Simulation summary

DFT (r2SCAN) gives an O atom (neighbours Zn at 1.92 Å (which has 4 O), Zn at 2.01 Å (4 O), In at 2.18 Å (4 O), In at 2.21 Å (6 O); 3.31 Å from the defect) at an O vacancy (charge +1; the missing O was bonded to 2 In and 2 Zn; nearest metals In at 1.7 Å, Zn at 2.0 Å, Zn at 2.3 Å, Ga at 3.0 Å and In at 3.1 Å) in amorphous 1:1:4 indium-gallium-zinc oxide (remark: not checked against measurements; a learned potential made the glass; this form is never the stable one in HSE06) an A_iso(¹⁷O) of -38.7 MHz, a ¹⁷O hyperfine principal value (smallest in magnitude) of -29.5 MHz, an intermediate-magnitude principal component of the oxygen-17 hyperfine interaction of -29.6 MHz and an oxygen-17 principal hyperfine parameter A of largest magnitude of -57.1 MHz.
ωB97X-D3(BJ) predicts that gaseous CH3CH2OH has a permanent dipole moment of 1.66 D.